Calculated properties

## MgCp2 adsorbed on bare C54-TiSi2(001), coverage 0.64 per nm², intact
rev-vdW-DF2 results
remark: not checked against measurements; partly dissociated, with a bond stretched by over 18%; the thin slab distorts; the surface is metastable, as it has a lower form
E_ads (negative for stable adsorption): -1.50 eV

## H2S adsorbed on β-Si3N4(0001) with 6.0 Si-H and 6.0 NH per nm², coverage 0.67 per nm², intact
CCSD(T)-corrected RPA+rSE//r²SCAN+rVV10 results
remark: not checked against measurements
E_ads (negative for stable adsorption): -0.25 eV

## AlH3(N(CH3)3) adsorbed on Rh(111) precovered with 6.0 Cl per nm², simulation cell of 1.01 nm² in the surface plane
r²SCAN+rVV10//rev-vdW-DF2 results
remark: the same calculation in rev-vdW-DF2 missed its lab check on clean surfaces; an adsorbed state may be short-lived; it may split as it lands; the slab's lower magnetic state isn't used
adsorption energy (negative values indicate binding): -4.02 eV
ΔΔE_ads vs. clean surface (positive = weaker binding): 0.62 eV

## CO adsorbed on diamond(100)-(2×1), with one H on each dimer atom, coverage 0.99 per nm², intact
rev-vdW-DF2//r²SCAN+rVV10 results
remark: not checked against measurements
E_ads (negative for stable adsorption): -0.10 eV